ordered Mg0.25Zn0.75O(010) in Amm2, No. 38, 11.9 Å thick layer by HSE06@PBE (remark: doubtful: the k-points may have missed a band edge, or a crossing of bands) -> ionization potential (IP) 6.33 eV
Cs4RhCuC4 in P-3m1, (11-20) surface, 8.4 Å film by PBEsol -> electron affinity (EA) 1.40 eV
MnOsTi2 in Fm-3m, No. 225, substitutional Co on the Mn site (Co_Mn), 1/8 substitution by r²SCAN+rVV10 (remark: doubtful: it includes the strain energy of another functional's geometry) -> substitution energy E_sub -0.48 eV
ordered Hf0.5Zr0.5GeO4 in I-4, No. 82 by PBEsol -> computed max. energy gap near E_F 4.032 eV, computed energy of the lowest unoccupied state relative to the highest occupied state 4.032 eV